First-principles data

Calculations on one impact of a neutral 5 eV F atom on clean (100) surface of silicon with buckled dimers in a p(2×2) arrangement (incident along the normal, aimed at a point 0.1 Å from the highest Si atom, on a line that passes 0.10 Å from Si at the top and 1.82 Å from Si 1.4 Å below the top, slab at 0 K) with RPBE on r2SCAN geometries (remark: not checked against measurements; one trajectory, not a mean) yield a lasting ΔE: relaxed slab with F and whatever it lost, at rest, minus pristine slab and free F of -4.08 eV.